Simulation summary

PBEsol ΔSCF on r²SCAN+rVV10 geometries run on bare Cu(111) surface, C atom (bonded to O and Ru, and to Cu of the surface; one of 2 alike) of intact adsorbed tricarbonyl(1,3-cyclohexadiene)ruthenium, coverage 1.14 per nm² (remark: its lab check passed, but had no case like this; at best metastable, as a reacted form is lower) finished: C 1s BE (vs. EF, one-point calibration to experiment) = 286.10 eV
r²SCAN+rVV10 run on SiO2(0001) (α-quartz, 9.7 geminal SiOH/nm²), etch step (*O)SiCl3 + HCl(g) + H2O(g) → *OH + H2O(g) + SiCl4(g) (HCl breaking the last Si-O back bond, with H2O as the proton's relay; once the site has reacted with 1 HCl), 1.44 nm² cell (remark: not checked against measurements) finished: energy of the separated products relative to the separated reactants = 0.09 eV, reaction energy ΔEr (free reactants to adsorbed products, desorption excluded) = -0.67 eV, total desorption energy of the two gaseous products = 0.76 eV
rev-vdW-DF2 run on BH2F on W(110) (remark: this method missed its lab check on binding energies) finished: harmonic-oscillator adsorption free energy at 10 Pa, 200 °C = -0.99 eV, harmonic-oscillator adsorption free energy at 10 Pa, 300 °C = -0.73 eV, harmonic-oscillator adsorption free energy at 10 Pa, 400 °C = -0.48 eV
PBE0-D3(BJ)//ωB97X-D3(BJ) run on dissociative (e,2e) reaction of gas-phase MnOCl2 leading to atomic Cl and rearranged MnOCl⁺ (remark: not checked against measurements; a ground state's spin is unsure) finished: 0 K thermochemical limit for the reaction = 12.79 eV